{"formula": "MnFe3Co4", "sg": "P4/mmm, no. 123", "xc": "r2SCAN", "EFG tensor eigenvalue V_zz for Mn [×10²¹ V/m²]": -0.22, "manganese electric field gradient (EFG) asymmetry parameter": 0.00, "Mn quadrupolar coupling constant C_Q (absolute value) [MHz]": 1.77, "highest NQR transition frequency for Mn [MHz]": 0.532, "EFG tensor eigenvalue V_zz for Co [×10²¹ V/m²]": 0.74, "cobalt electric field gradient (EFG) asymmetry parameter": 0.95}
{"formula": "indium bismuthide", "sg": "P4/nmm, no. 129", "xc": "r2SCAN+rVV10", "Bader volume averaged over In sites [Å³]": 26.1, "Bader volume averaged over Bi sites [Å³]": 34.9}